Computed values

Q: What does TASK give for oxygen vacancy near the a-Al2O3/a-InGa3Zn2O8 interface (mixed Al/Ga/Zn coordination (1/1/1), 0.3 Å inside a-InGa3Zn2O8 from interface 1) (remark: one site in one model; a metastable level in HSE06; not converged with the cell's size; the same calculation in HSE06 missed its lab check)?
A: The transition level above valence band of amorphous InGa3Zn2O8 (+1/0) is 1.34 eV.

Q: What does DFT-r2SCAN give for an O vacancy with added 2 H near the interface of amorphous HfO2 on amorphous InGa3Zn2O8 (0.1 Å into the amorphous HfO2 from interface 2) (remark: one site in one model; one charge is only metastable; the glass itself may hold the carrier; includes a wider rearrangement of the stack; the same calculation in HSE06 missed its lab check)?
A: The transition level above valence band of amorphous InGa3Zn2O8 (+2/0) is 2.65 eV.